Formula; Symmetry; Method; Result
ZnGeP2S6; R3; HSE06; calculated band-gap energy 2.56 eV
KNa2H3; C2/m; the Bethe-Salpeter equation (on r²SCAN's bands); "Eb^BSE (lowest singlet exciton) 0.975 eV; E(first bright exciton) − E(S1) 193 meV; total oscillator strength per unit volume of the lowest-energy bright exciton 4.88 per nm³; oscillator strength of the first bright exciton along its strongest polarization direction 14.6 per nm³; ΔEST 431.8 meV"
PdCuCd2; Fm-3m; PBEsol; volume 16.0 Å3/atom
LaCuAl3; I4mm; r2SCAN; "phonon-limited resistivity at 300 K along the most conductive direction (r2SCAN) 12.61 μΩ·cm; resistivity anisotropy ρ_max/ρ_min (r2SCAN) 1.57; phonon-limited resistivity at 77 K from the Ziman formula (r2SCAN) 1.99 μΩ·cm; temperature coefficient of the phonon-limited resistivity at 300 K in r2SCAN 0.38 % per K; r2SCAN Drude scattering time τ at 300 K 18.3 fs; Drude plasma frequency calculated with r2SCAN 4.32 eV"